| Compound | Symmetry | System | Method | Result |
|---|---|---|---|---|
| CaMnNa2O8P2 | P-3m1, trigonal | - | SevenNet-l3i5 (machine-learned potential) | lowest optical phonon at the zone centre (negative if imaginary) -85.91 cm⁻¹ |
| Al3BaCu6Eu2 | C2/m, monoclinic | +3.6% isotropic strain within the (010) plane | PBEsol | volume 21.2 Å³/atom |
| Al2Mo5 | R-3m | - | MS2 | volume 15.4 Å³/atom |
| Sn2GeS6 | R-3 | at 1 GPa | rev-vdW-DF2 | theoretical smallest direct gap 1.112 eV |